Calculated properties

RPBE on r2SCAN geometries predicts that zirconium interstitial in amorphous Mo2C (relaxed from the largest voids, mean over sites) (remark: the same calculation in r2SCAN missed its lab check; a learned potential made the glass; other atoms move most in some hops; single hops understate the barrier to diffusion) has a minimum single-hop barrier of 3.33 eV and an E_sol(TS) of the lowest-barrier hop, ref. bulk Zr of 3.53 eV.
RPBE on r2SCAN geometries predicts that an extra Sb atom in amorphous W50Si20N30 (relaxed from the largest voids, mean over sites) (remark: the same calculation in r2SCAN missed its lab check; a learned potential made the glass; a lower path may be missing; other atoms move most in some hops; single hops understate the barrier to diffusion) has a minimum single-hop barrier of 1.51 eV.